According to transition-state theory on optB88-vdW//r2SCAN+rVV10, the reaction C6H9* + H2O → hexyne + OH* at a full inhibitor layer of 3-hexyne (bound by hexyne → C6H9* + ½ H2; 3.2 per nm²) on bare ruthenium(0001) (in-plane cell area 1.57 nm², pressure of the gas 10 Pa) (remark: r2SCAN+rVV10 missed its lab check on layers' densities and losses; a higher saddle may lie on the way; the loss may only thin the layer) has a log10 of the net rate per site in s⁻¹, ignoring competing reactions (150 °C) of -14.5, a log10 of the net rate per site in s⁻¹, ignoring competing reactions (250 °C) of -10.3, a log10 of the net rate per site in s⁻¹, ignoring competing reactions (350 °C) of -7.4 and a log10 of the net rate per site in s⁻¹, ignoring competing reactions (450 °C) of -5.3.

According to HISS, an As dopant on an O site in baddeleyite-type hafnium oxide (3-fold Hf-coordinated O site, mean distance 2.08 Å, total magnetic moment 0 μB for q = +5 and 1 μB for q = +4, metastable configuration for q = +4) (remark: it has rearranged away from the named sites; one charge is never the lowest (negative U); the host also self-traps holes; such values missed their lab check) has an emission width at 0 K (hole capture at charge +4) of 0.51 eV.

At the r2SCAN+rVV10 level, the reaction SiH4(g) → SiH3* + H* (dissociative adsorption) at the two atoms of one dimer (bare Si and bare Si) on bare Si(001)-(2×1) surface, biaxial strain −3.0% (lateral cell area of 2.22 nm²) (remark: not checked against measurements) shows an adsorption energy before reaction (negative if bound) of -0.42 eV and a reaction energy (from the separated reactants to the product) of -2.21 eV.

According to HSE06 ΔSCF on r2SCAN geometries, an O atom (neighbours Zn at 2.04 Å (which has 4 O), Zn at 2.04 Å (5 O), In at 2.14 Å (6 O), In at 2.16 Å (6 O)) in amorphous InZnO_x (In/Zn = 1/3) (melt-quench model no. 3, without defects) (remark: not checked against measurements; a learned potential made the glass) has a core-level O 1s binding-energy shift (relative to its element's mean in the defect-free film) of -0.15 eV.

At the r2SCAN level, an O atom (neighbours Zn at 1.88 Å (which has 3 O), Zn at 2.00 Å (4 O), Zn at 2.03 Å (4 O), Zn at 2.06 Å (5 O)) in low-density amorphous structure of InGaZnO<sub>4</sub> at 5.24 grams per cubic centimetre (melt-quench model no. 5, without defects) (remark: not checked against measurements; a learned potential made the glass) shows an initial-state O 1s binding-energy shift (relative to its element's mean in the defect-free film) of 0.30 eV.

According to DD-PBE0 on HSE06 geometries, a C dopant on an O site complexed with a P dopant on a Si site in quartz (silica) [P3<sub>2</sub>21] (charge +1, spin 1, about C1 symmetry, nucleus: O with 2 Si at 1.61 to 1.62 Å, 2.7 Å from the atom with the most spin) has an isotropic ¹⁷O hyperfine coupling a of -10.7 MHz, an axial ¹⁷O hyperfine coupling b (A∥ = a + 2b) of -2.15 MHz, a quadrupole coupling eQVzz/h of ¹⁷O of -5.24 MHz and a net spin on the atom (in its Voronoi cell) of 0.029 electrons.

According to PBEsol, Pca2₁ HfO<sub>2</sub> with 6.25% Gd on cation sites, compensated by vacancies on 1.56% of O sites ((111) film, ε<sub>xx</sub> = ε<sub>yy</sub> = 0%, single SQS cell (Hf<sub>30</sub>Gd<sub>2</sub>O<sub>63</sub>)) (remark: not checked against measurements) has a lattice constant a of 5.242 Å, a lattice constant b of 5.038 Å and a lattice constant c of 5.080 Å.

According to scalar-relativistic LDA, an isolated neutral Se–Rh atom pair (for the lowest-energy unrestricted determinant found) (remark: unlike r2SCAN's) has a net number of unpaired spins (1.3 Å apart) of 1 and a net number of unpaired spins (1.4 Å apart) of 1.

According to HSE06+D3(BJ)//r2SCAN+rVV10, a 6-atom Pt cluster on a free monolayer of MoS2, with one top S in 16 missing (unreacted with the surface) (remark: the same calculation in r2SCAN+rVV10 missed its lab check; the flat form isn't level) has an energy of the heaped or upright form less the flat-lying form of -2.23 eV.

According to transition-state theory with Eckart tunneling on ωB97M-V//ωB97X-D3(BJ), the gas-phase abstraction Pt(CH3)2(cod) + CH3 → Pt(cyclo[CH2CH2CHCHCH2CHCHCH])(CH3)2 + CH4 (cod: 1,5-cyclooctadiene) (remark: not checked against measurements) has a log10 of the rate constant in cm³ molecule⁻¹ s⁻¹ (100 °C, high-pressure limit) of -17.2, a log10 of the rate constant in cm³ molecule⁻¹ s⁻¹ (200 °C, high-pressure limit) of -16.5, a log10 of the rate constant in cm³ molecule⁻¹ s⁻¹ (300 °C, high-pressure limit) of -15.9 and a log10 of the rate constant in cm³ molecule⁻¹ s⁻¹ (400 °C, high-pressure limit) of -15.4.

At the LAK on r2SCAN geometries level, an O atom (neighbours Ga at 1.94 Å (which has 4 O), Ga at 2.00 Å (4 O), Ga at 2.01 Å (4 O); 1.81 Å from the defect) at an O vacancy (charge +1; the missing O was bonded to 3 Ga; nearest metals Ga at 1.8 Å, Ga at 2.0 Å, Ga at 2.2 Å, Zn at 2.9 Å and Ga at 2.9 Å) in amorphous phase of In-Ga-Zn-O with 1:4:1 cation stoichiometry (remark: not checked against measurements; a learned potential made the glass; it may ionize in a larger cell; this form is never the stable one in HSE06) shows an isotropic ¹⁷O hyperfine coupling of -114 MHz, a principal ¹⁷O hyperfine value (smallest in size) of -107 MHz, a principal ¹⁷O hyperfine value (middle in size) of -107 MHz and a principal ¹⁷O hyperfine value (largest in size) of -127 MHz.

According to harmonic transition-state theory on optB88-vdW//rev-vdW-DF2, the reaction Cu(cod)* → Cu* + cod* on Cu(111) (cod: 1,5-cyclooctadiene) (remark: the same calculation in rev-vdW-DF2 missed its lab check on barriers) has a log10 of the forward rate constant in s⁻¹ (200 °C) of 5.0, a log10 of the forward rate constant in s⁻¹ (300 °C) of 6.4, a log10 of the forward rate constant in s⁻¹ (400 °C) of 7.4 and a log10 of the backward rate constant in s⁻¹ (300 °C, per site at unit coverages) of 12.1.

At the optB88-vdW//rev-vdW-DF2 level, the reaction hfac* + HCOOH* → Hhfac* + HCOO* on Rh(111) (Hhfac: hexafluoroacetylacetone (enol), hfac: hexafluoroacetylacetonate) (remark: the same calculation in rev-vdW-DF2 missed its lab check; a lower minimum lies just before the saddle; the top lies below the separated reactants or products) shows an activation barrier from the separately adsorbed reactants of -0.06 eV.

According to HSE06, a Mg dopant on a Si site in beta-silicon nitride [P6<sub>3</sub>/m] (charge -1, spin 1/2, about Cs symmetry, nucleus: Si with 4 N at 1.64 to 1.77 Å, 3.52 Å from the atom with the most spin, mean of 2 alike) (remark: the isotropic part lacks core polarization) has an isotropic ²⁹Si hyperfine coupling a of 3.36 MHz and an axial ²⁹Si hyperfine coupling b (A∥ = a + 2b) of -0.39 MHz.

At the rev-vdW-DF2 level, the reaction SiI* → I* + Si* on Ni/Si-terminated NiSi(111) (remark: this method missed its lab check) shows an activation barrier from the adsorbed reactant of 0.32 eV.

According to RPBE, diffusion of Co atoms along the Σ5 (210) symmetric tilt grain boundary ([001] tilt axis) in bcc Nb (remark: the same calculation in r2SCAN missed its lab check) has a migration barrier of the pair of substitutional Co and a vacancy on Nb sites (along [001]) of 1.70 eV, a migration barrier of the pair of substitutional Co and a vacancy on Nb sites (along [1-20]) of 2.08 eV and a migration barrier of the Co interstitial or interstitialcy (along [001]) of 1.16 eV.

According to PBE0-D3(BJ), gaseous ZrCpH3 has a shortest Zr-C distance (centre to ligand) of 2.468 Å, a longest Zr-C distance (centre to ligand) of 2.480 Å, a Zr-H distance (centre to ligand) of 1.865 Å, an intrinsic atomic orbital charge on the central Zr of 1.16 e and a Bader charge on the central Zr of 2.10 e.

According to PBEsol, a Pb dopant on an Al site in 2H-aluminum nitride (net charge +1 e) (remark: from a small supercell, whose images affect the defect strongly) has a distance from Pb to N (the 3 nearest N) of 2.11 Å, a stretching force constant between Pb and N (the 3 nearest N) of 12.1 eV/Å², a distance from Pb to N (the 4th nearest N) of 2.14 Å and a stretching force constant between Pb and N (the 4th nearest N) of 10.1 eV/Å².

At the PBEsol on HSE06 geometries level, Li on Ga's site in wurtzite GaN [P63mc] (charge +1, spin 3/2, about Cs symmetry, nucleus: Ga with 4 N at 1.93 to 1.95 Å, 1.95 Å from the atom with the most spin, mean of 2 alike) (remark: a lower, rearranged state exists; the ground state is unsure; the isotropic part lacks core polarization) shows an isotropic ⁶⁹Ga hyperfine coupling a of -25.6 MHz and an axial ⁶⁹Ga hyperfine coupling b (A∥ = a + 2b) of 0.83 MHz.

At the r2SCAN+rVV10 level, wurtzite GaN with Sc on 58.3% of the cation sites (stress-free, one quasi-random Sc28Ga20N48 cell) (remark: this method missed its lab check) shows an optical permittivity perpendicular to c of 6.06 and an optical permittivity along c of 6.36.

At the rev-vdW-DF2 level, MoCp(CO)2(NO) adsorbed on Mo(110) precovered with 4.6 H per nm² (1.75 nm² cell) (remark: this method missed its lab check on clean surfaces) shows an adsorption energy (negative if bound) of -6.08 eV.

At the ωB97X-D3(BJ) level, the bimolecular gas-phase exchange MoI<sub>4</sub> + Al(CH<sub>3</sub>)<sub>2</sub>Cl → MoClI<sub>3</sub> + Al(CH<sub>3</sub>)<sub>2</sub>I shows a Mo-I distance (reacting bond in the first reactant) of 2.53 Å, a Mo-I Mayer bond order (reacting bond in the first reactant) of 1.28, a Hirshfeld charge on the Mo in the first reactant of 0.34 e, a Al-Cl distance (reacting bond in the second reactant) of 2.11 Å, a Al-Cl Mayer bond order (reacting bond in the second reactant) of 1.14 and a Hirshfeld charge on the Al in the second reactant of 0.58 e.

At the ωB97M-V//ωB97X-D3(BJ) level, the dissociative attachment process e + GaH(OH)<sub>2</sub> → H⁻ + Ga(OH)<sub>2</sub> in the gas phase (remark: not checked against measurements) shows a thermochemical threshold energy at 0 K of 2.61 eV.

According to harmonic transition-state theory on RPBE//rev-vdW-DF2, the reaction ring-C6* → chain-C6* on Si-terminated MnP-type RhSi(011) (axes b < a < c) (chain-C6: a chain of bare carbon atoms, ring-C6: a ring of bare carbon atoms) has a log10 of the forward rate constant in s⁻¹ (200 °C) of 7.0, a log10 of the forward rate constant in s⁻¹ (300 °C) of 8.2, a log10 of the forward rate constant in s⁻¹ (400 °C) of 9.0 and a log10 of the backward rate constant in s⁻¹ (300 °C) of -3.2.